According to anisotropic Eliashberg theory in PBEsol, CsCl-type PdLu has an anisotropic Eliashberg T_c of 0.0 K.
According to r²SCAN, SrPdTl2 in Cmcm has a minimum plasma frequency over all directions of 3.84 eV, a plasma frequency maximized over polarization directions of 4.82 eV, a Fermi velocity (RMS average) of 6.03 10⁵ m/s, a ρ × λ of 16.7 10⁻¹⁶ Ω m², a best-axis ρλ product of 13.6 10⁻¹⁶ Ω m² and a product of bulk resistivity and mean free path along the least favourable axis of 20.2 10⁻¹⁶ Ω m².
According to r²SCAN, ScKO2 in R-3m has an electron effective mass of 0.83 m_0.
At the r²SCAN level, ZnMo2Ti4Ge in P4/mmm shows a mass per unit volume of 6.93 g/cm³, an atomisation energy per atom of 4.79 eV atom⁻¹ and a total density of states (TDOS) at E_F of 0.647 per eV per atom.
At the r²SCAN level, wurtsalt ZrZnN2 shows a volume per atom of 12 Å³/atom.
According to r²SCAN, Na5Bi2H in Immm has a volume per atom of 28 Å³/atom.
According to GGA-PBE, Al3GaNi3Si2 in I-4m2 (wavelength: 633, thickness: 10) has a colour coordinate b* of -21, a chroma in the L*a*b* color space of 21, a solar absorption efficiency of a flat surface of 33 %, a visible light transmittance of a 10 nm thick film of 43 % and an energy width of the hyperbolic regime of 0.00 eV.
At the HSE06, intrinsic part, bands filled at 300 K level, Zn2HgPt3 in P4/mmm shows a σ_SH (HSE06) of 450 ħ/e S/cm and a σ_SH (HSE06, spin ∥ spin current) of 40 ħ/e S/cm.
According to r²SCAN, ZnNaP in P-6m2 has a mass per unit volume of 3.20 g/cm³ and a formation energy ΔE_cp relative to the most competing phases of 34 meV atom⁻¹.
According to GGA-PBEsol, Ti2Ag2Al in I4/mmm has a total magnetic moment per atom of 0.0 Bohr magnetons per atom.
At the r2SCAN+D4 level, La2GeI2 in P-3m1 shows a mass per unit volume of 5.24 g/cm³.
According to r2SCAN+rVV10, from the optical spectrum, YNaI3 in P6322 has a Drude plasma frequency of 2.17 eV.
At the r²SCAN level, ZrScCN in P4/nmm shows a volume per atom of 12 Å³/atom.
According to r²SCAN, AlIr2La in R-3m has a mass per unit volume of 12.48 g/cm³, a formation energy ΔE_cp relative to the most competing phases of 6 meV atom⁻¹, an atomisation energy per atom of 6.36 eV atom⁻¹ and a total density of states (TDOS) at E_F of 0.41 per eV per atom.
At the r2SCAN+rVV10 level, Th2SrN2F4 in I4/mmm shows a total magnetic moment per atom of 0.0 Bohr magnetons per atom.
At the r²SCAN level, SnCdK2O4 in C2 shows a theoretical E_g^dir of 2.22 eV.
According to HSE06+D3, MoTeSe in P63mc has a theoretical E_g^dir of 1.83 eV, a mass per unit volume of 8.07 g/cm³ and a formation energy ΔE_cp relative to the most competing phases of 21 meV atom⁻¹.
At the DD-RSH-CAM with spin-orbit coupling level, InTeCl (indium telluride chloride) in P21/c shows a theoretical DD-RSH-CAM minimum direct gap minus fundamental gap of 0.00 eV.
At the GGA-PBEsol level, ordered KTa0.5Nb0.5O3 in R3m shows a total magnetic moment per atom of 0.0 Bohr magnetons per atom.
At the r2SCAN+rVV10 level, ThPb2Ge2O8 in C2/m shows a volume per atom of 15 Å³/atom.
At the r²SCAN level, Pa3As4 in I-43d shows a largest atom-resolved magnetic moment of 0.73 Bohr magnetons, a J_s of 0.21 T and a magnitude of the spin polarisation P at the Fermi energy of 87 %.
According to r2SCAN+rVV10, CsCaI3 (cesium calcium iodide) in I4/mcm has a mean effective mass m* of the heavier charge carrier of 1.79 m_0 and a ratio of the larger to the smaller of the average electron and hole effective masses of 2.10.
At the r²SCAN level, Ru2LuP2 in I4/mmm shows a r2SCAN square-wire resistivity ρ (w = 8 nm, T = 300 K) of 22.8 uOhm cm.
At the HSE level, β-potassium ditelluride shows a theoretical E_g^dir of 1.45 eV.